## a free-standing (100) film of 6 cation layers cut from monoclinic (P21/c) ZrO2, with 2 HCl taken up on each face per 28 Å² cell
HSE06 on r²SCAN+rVV10 geometries results
remark: this method missed its lab check; sensitive to the arrangement of H; the k-mesh can miss a band edge
ionisation potential from the bulk valence band maximum averaged over the two faces: 9.41 eV

## slab model of the monoclinic Hf$_{0.5}$Zr$_{0.5}$O$_2$ (-111) surface (P21/c, free-standing, 5 cation layers), Hf and Zr on alternating planes, each surface covered with 4 HF per 44 Å² cell
one-shot HSE06 on r²SCAN+rVV10 orbitals and geometries results
remark: this method missed its lab check; sensitive to the arrangement of H; the k-mesh can miss a band edge
ionisation energy I from bulk E$_v$ at the face with higher E$_{vac}$: 7.52 eV
ionization energy from the bulk VBM at the surface with the lower vacuum level: 7.41 eV

## a free-standing (001) film of 6 cation layers cut from polar orthorhombic (Pca21) HfO2, polar axis c, 1×2 cell, with 2 × (OH⁻ added on the positive face and H⁺ added on the negative face), doped with 1 N for O and 1 F for O per 52 Å² cell, dopants in the middle layers
one-shot HSE06 on r²SCAN+rVV10 orbitals and geometries results
remark: not checked against measurements; sensitive to the arrangement of H; the k-mesh can miss a band edge
ionisation energy E$_I$ on the P+ side: 6.78 eV
VBM depth below the vacuum level of the negative polar face: 5.97 eV
E$_{ea}$ (positively polarised face): 2.13 eV
electron affinity χ of the negatively poled surface: 1.33 eV
calculated band gap E$_g$ (counting any surface states): 4.7 eV

## unsupported (01-12) slab of corundum-type α-Ga$_2$O$_3$ (space group R-3c) containing 8 cation layers, indices based on a 5.0 × 5.0 × 13.4 Å unit cell, bare surfaces
one-shot HSE06 on r²SCAN+rVV10 orbitals and geometries results
remark: this method missed its lab check; the k-mesh can miss a band edge
ionisation potential from the bulk valence band maximum averaged over the two faces: 8.07 eV

## anatase TiO$_2$ (112) (bulk I41/amd, free-standing slab, 6 cation layers), clean surface
one-shot HSE06 on r²SCAN+rVV10 orbitals and geometries results
remark: this method missed its lab check; the k-mesh can miss a band edge
ionisation potential from the bulk valence band maximum averaged over the two faces: 8.88 eV